DFT results

substitutional As on the Ti site 1.0 Å below the Si-terminated C49-TiSi2(021) surface, setting a < c < b, As not retained on the lattice site
functional: r2SCAN+rVV10 on rescaled rev-vdW-DF2 geometries
remark: the same calculation in rev-vdW-DF2 missed its lab check on pure metals; the real surface would probably be partly covered by its own adatoms; reference state: metastable, as a structure with a displaced host atom lies lower
segregation energy E_seg with respect to the same type of site at a depth of 4.5 Å (negative if this site is favoured): -2.11 eV